{"formula": "bare monoclinic HfO2(-111)", "case": "surface Hf atom (bonded to 6 O, and to I of the adsorbate; 1.4 Å below the adsorbate-free surface's top heavy atom; one of 4 alike) beside intact adsorbed HfI4, coverage 0.76 per nm²", "xc": "HSE06 ΔSCF on r2SCAN+rVV10 geometries", "remark": "its lab check passed, but had no case like this; less sure for a transition metal in a compound", "core-level Hf 4f7/2 binding-energy shift (relative to the substrate's own line) [eV]": -0.14}